First-principles data

crystal; space group; case; functional; remark; result
zinc-blende gallium(III) phosphide; F-43m, no. 216; native P interstitial, charge +1, Cs symmetry, local vibrational mode: the 2nd highest of 6 found about its light atoms, mainly a stretch of Ga-P; DFT-r2SCAN; further local modes may be missing; angle between ⟨100⟩ and the displacement of the defect P atom 1 degrees
zinc-blende Si0.5Ge0.5; -; interstitial F adjacent to interstitial O, an ordered alloy, charge -1, Cs symmetry, local vibrational mode: the 6th highest of 7 found about its light atoms, in a phonon gap; DFT-r2SCAN; the defect has a further local mode, which wasn't calculated; angle between ⟨100⟩ and the displacement of the defect F atom 25 degrees